Simulation summary

- CBrI₃ → CI₃ + Br (gas phase): ωB97M-V//ωB97X-D3(BJ) (remark: not checked against measurements) bond dissociation energy at 0 K 2.14 eV
- gas-phase dissociation HfCpF2 → HfCpF + F: B2GP-PLYP-D3(BJ)//ωB97X-D3(BJ) (remark: not checked against measurements) bond dissociation energy at 0 K 6.79 eV
- the gas-phase dissociation W(OH)2 → W(OH) + OH: r2SCAN-D4//ωB97X-D3(BJ) (remark: not checked against measurements; a ground state's spin is unsure) bond dissociation energy at 0 K 5.32 eV
- Zr(O)H → ZrH + O (gas phase): B2GP-PLYP-D3(BJ)//ωB97X-D3(BJ) (remark: not checked against measurements; a ground state's spin is unsure) bond dissociation energy at 0 K 8.16 eV